Simulation summary

formula & system & functional & remark & harmonic wavenumber [cm-1] \\
\hline
Q³ α-cristobalite SiO$_2$(101) surface (4.9 SiOH nm⁻²) & band of the symmetric Hf-N stretch of N bonded to two C and Hf (mixed with the rock of CH3 bonded to N; symmetric N-C stretch of CH3 bonded to N; one mode per cell) at the reacting site after the step La-O-H* + Hf(NMe2)4 → La-O-Hf(NMe2)3* + HNMe2 (earlier: LaCp3 binds at O-H and loses Cp as CpH, then H2O replaces the grafted group's Cp with OH, releasing CpH (twice)), computational cell 1.6 nm² in area & DFT (PBEsol) & such values missed their lab check in r2SCAN+rVV10; another conformer than in r2SCAN+rVV10; other bonds also changed, which the equation doesn't show; the product may have lower forms & 518 \\